First-principles data

When orthorhombic MgCd2O3 (space group Cmc2_1, no. 36) is calculated with r2SCAN, the largest linear electro-optic coefficient is 4.48 pm/V, the maximum n³r is 40.3 pm/V and the maximum n³r/ε with ε along the applied field is 4.07 pm/V.
When tetragonal HgBeTe2 (space group I-42d, no. 122) is calculated with r²SCAN and r²SCAN+rVV10 (remark: signs depend on the cell's orientation), the Pockels tensor component r63 is -9.39 pm/V and the Pockels tensor component r41 is -6.14 pm/V.
We ran r²SCAN+rVV10 on rhombohedral Ge4Sb2Te7 (GST427) (space group R-3m, no. 166) and found that its percent change in lattice parameter a per 1% change in volume is 0.24 and its relative change in cell parameter c (%) for a relative volume change of 1% is 0.53.
When electrons in triclinic Rb2U3O8(TeO3)2 (space group P-1, no. 2) is calculated with r²SCAN + SOC (remark: The electrons are so heavy that they may hop rather than move in bands, which the calculation assumes), the largest ratio of power factor to scattering time at 300 K is 2.3 ×10¹⁰ W/(m K² s), the largest ratio of power factor to scattering time at 600 K is 2.6 ×10¹⁰ W/(m K² s) and the largest ratio of power factor to scattering time at 900 K is 2.4 ×10¹⁰ W/(m K² s).
We ran r2SCAN on ScCo (space group Pm-3m) and found that its 1D u_rms(Sc) at 0 K is 0.044 Å and its 1D u_rms(Co) at 0 K is 0.043 Å.
When hexagonal ZrS2 (zirconium disulphide) (space group P6_3/mmc, no. 194) is calculated with r²SCAN+rVV10 (remark: has imaginary modes), the most negative phonon frequency is -18 1/cm and the ω_max is 355 1/cm.
We ran r2SCAN on monoclinic MgCdO2 (space group Cm, no. 8) (for T = 600 K) and found that its κ-weighted median phonon group velocity for transport along the least conductive direction is 2.1 km s⁻¹ and its median lifetime of heat-carrying phonons along the direction of lowest thermal conductivity is 17 ps.
We ran HSE06 on cubic Bi12CoO20 (space group I23, no. 197) and found that its high-frequency dielectric constant is 5.73, its index of refraction (n) is 2.39, its optical anisotropy Δn is 0.000, its sub-bandgap reflectance is 0.169 and its αel is 77.3 Å³ per formula unit.